According to PBEsol, titanium diffusion along the [-111]-tilt Σ13 (431) symmetric grain boundary in bcc Mo (remark: the same calculation in r2SCAN missed its lab check) has a segregation energy from the Mo lattice interior, most stable bulk site as reference (negative = stable segregation) of -0.01 eV.